Simulation summary

Ac2 I1 P1 in #166 | anisotropic Eliashberg theory in PBEsol | T_c obtained by solving the anisotropic Eliashberg equations 0.0 K
F2 Nb4 O5 Rb2 in #139 | anisotropic Eliashberg theory in PBEsol | T_c obtained by solving the anisotropic Eliashberg equations 0.0 K
ThMg2 in P63/mmc | anisotropic Eliashberg theory in PBEsol | T_c obtained by solving the anisotropic Eliashberg equations 3.1 K
Au1 Cd1 Pb1 in #216 | anisotropic Eliashberg theory in PBEsol | T_c obtained by solving the anisotropic Eliashberg equations 0.2 K
P3 S1 Zr2 in #99 | anisotropic Eliashberg theory in PBEsol | T_c obtained by solving the anisotropic Eliashberg equations 3.1 K
Tc in #164 | anisotropic Eliashberg theory in PBEsol | T_c obtained by solving the anisotropic Eliashberg equations 16.1 K; vs observed: Tc (hcp, P63/mmc): superconducting temperature 7.77 K
Th2IrSi3 in Imm2 | anisotropic Eliashberg theory in PBEsol | T_c obtained by solving the anisotropic Eliashberg equations 0.5 K
Li2SnGe in P4/mmm | anisotropic Eliashberg theory in PBEsol | T_c obtained by solving the anisotropic Eliashberg equations 2.4 K